Computed values

MACE-MPA-0 (machine-learned potential) gives HfTiTaFe (Fmmm) an energy of mixing from Ti2TaFe and Hf2TaFe in the I4/mmm structure of 11.60 meV/atom.